Calculated properties

a mean-field microkinetic model on r2SCAN+rVV10//rev-vdW-DF2 (worse than guessing on published processes) predicts that thermal ALD of Co on Co(0001) from Co(iPr-amd)2, then H₂O₂ (doses: 10 Pa for 2 s then 100 Pa for 10 s, with 5 s purges, iPr-amd: N,N'-diisopropylacetamidinate) (remark: this model missed its lab check; the precursor already loosens a ligand as it lands; the model has no sink for the precursor's carbon, so any that stays limits growth; the precursor may be bound too weakly, as this method favours another spin; saturation is unsure, as dense layers rebuild the surface) has an ALD window start temperature (temperature scan 50 to 400 °C) of 325 °C.
a mean-field microkinetic model on rev-vdW-DF2 (worse than guessing on published processes) gives thermal atomic layer deposition of Ir by sequential exposure of Ir(211) to (η⁵-C₅H₅)Ir(η⁴-C₄H₆) and O₂ (doses: 10 Pa for 2 s then 100 Pa for 10 s, with 5 s purges) (remark: this model missed its lab check; every site acts as a step edge in the model; the precursor already loosens a ligand as it lands; the model has no sink for the precursor's carbon, so any that stays limits growth; crowding rests on a rough rule; rests on which adsorbates are assumed to crowd each other; the precursor may go on decomposing, so the real window may end far lower; the film may be impure; by-products leave only because the model's crowding weakens their binding) an ALD window start temperature (temperature scan 50 to 400 °C) of 275 °C.